| formula | system | method | remark | proportion of the band due to the named motion [%] |
|---|---|---|---|---|
| low-cristobalite SiO<sub>2</sub>(101) (single-silanol coverage: 4.9 nm⁻²) | band of the bend of OH bonded to Si (mixed with the bend of CH bonded to two C and Hf; Si-O stretch of O bonded to Hf and Si; the higher in wavenumber of 2 such; one mode per cell) at the reacting site after the step O-H* + Hf(MeCp)2Me(OMe) → O-Hf(MeCp)2(OMe)* + CH4, A<sub>cell</sub> = 1.6 nm² | r2SCAN+rVV10 | the product may have lower forms | 37 |
| a-Si<sub>3</sub>N<sub>4</sub> with NH<sub>2</sub> and NH surface densities of 4.3 and 4.3 nm⁻² | band of the twist of NH2 bonded to Hf and Si (one mode per cell) at the reacting site after the step N-H* + HfCl4 → N-HfCl3* + HCl, A<sub>cell</sub> = 1.2 nm² | r2SCAN+rVV10 | one small patch, and a learned potential made the glass; the product may have lower forms | 67 |
| Ir(111) (clean) | band of the bend of CH bonded to two C and Ir (mixed with the C-C stretch of CH bonded to two C and Ir; the 3rd highest in wavenumber of 5 such; 2 modes per cell) at the reacting site before the step C5H5* + H* → CpH (earlier: CpH dissociates at a bond to H), A<sub>cell</sub> = 1.0 nm² | r2SCAN+rVV10 | - | 78 |